LDA predicts that Cs2CaBrClI2 [Immm, orthorhombic] (remark: doubtful) has a harmonic mean of the directional hole effective masses of 1.287 m_e. r2SCAN predicts that LaYTe2F2 [P2/m, monoclinic] has a harmonic mean of the directional hole effective masses of 0.421 m_e and a maximum phonon frequency at Γ (simulation cell) of 418.2 cm^-1. PBEsol predicts that Ca2PtSe [P4/mmm, tetragonal] (remark: doubtful) has a harmonic mean of the directional hole effective masses of 0.485 m_e. r2SCAN gives Mg4TeO3 [P6_3mc, hexagonal] a harmonic mean of the directional hole effective masses of 1.025 m_e and a maximum phonon frequency at Γ (simulation cell) of 534.3 cm^-1. r2SCAN gives Zn6SeTe5 [R3, rhombohedral] a harmonic mean of the directional hole effective masses of 0.284 m_e. LDA gives AuBi3O6 [P2/m, monoclinic] (remark: doubtful) a harmonic mean of the directional hole effective masses of 1.324 m_e. HLE16 gives Li2SiSSe2 [Cmc21] a harmonic mean of the directional hole effective masses of 1.263 m_e. rVV10 predicts that BiInSb2S6 [Cm, monoclinic] (remark: doubtful) has a harmonic mean of the directional hole effective masses of 0.638 m_e. LDA predicts that ordered Sn0.4Ge0.6Se0.4Te0.2S0.4 [Cm, monoclinic] (remark: doubtful: the gap is so narrow that the bands may be inverted) has a harmonic mean of the directional hole effective masses of 0.164 m_e. r2SCAN+rVV10 predicts that Sr3Ti2PbO9 [P-3m1, trigonal] has a harmonic mean of the directional hole effective masses of 1.155 m_e. rMS-RPBEl predicts that ordered Cs0.5Rb0.5S [Imm2, orthorhombic] (remark: doubtful) has a harmonic mean of the directional hole effective masses of 3.237 m_e. PBEsol gives LiAgTa2Se6 [R3, rhombohedral] a harmonic mean of the directional hole effective masses of 0.497 m_e, a Voigt–Reuss–Hill shear modulus of 18.39 GPa, a Hill Young's modulus E_H of 50.15 GPa, a c11 of 89.71 GPa and a c12 of 46.40 GPa.